Computed values

1. Ba$_{3}$SiS (space group Pnma, orthorhombic): r2SCAN+rVV10 net moment 0.0 μB per atom
2. CsBrClF (space group P4mm): r2SCAN+rVV10 density 3.59 g/cm³, energy above competing phases 14 meV/atom, cohesive energy 2.72 eV/atom
3. ordered Ga$_{0.5}$Al$_{0.5}$Cl$_{2}$ (space group I4$_{1}$/a, tetragonal): time-dependent LDA main peak of electron energy loss by TDDFT 19.5 eV
4. tetragonal MgWH₄ (space group I4₁/amd), element: H: PET-MAD, harmonic, on a structure that the potential relaxed and DFT didn't root-mean-square displacement of H along one axis at 298 K by a learned potential 0.130 Å